Compound, System, Functional, Remark, IS energy vs. isolated neutral passivated site + H₂O(g) [eV]
C dangling bond on a top-layer C_Si antisite back-bonded to three C atoms near the polar-face SiO₂/4H-SiC interface (model 4), "0.9 Å into the 4H-SiC from interface 1, the Si face, (0001), of 4H-SiC against SiO2, total charge 0, reaction: C-Cl + H2O → C-OH + HCl", RPBE, one path at one site in one model; an end point may not be fully relaxed; the path dips below its start; not checked against measurements, 1.17